Calculated properties

With r²SCAN, we obtain for Cu1 Mn1 Rb1 S1 Se2 [P2_1/m] a nearest neighbours (Cu–S) of 2.31 Å, a nearest neighbours (Mn–S) of 2.38 Å, a nearest neighbours (Cu–Se) of 2.42 Å, a nearest neighbours (Mn–Se) of 2.53 Å and a nearest neighbours (Rb–S) of 3.34 Å.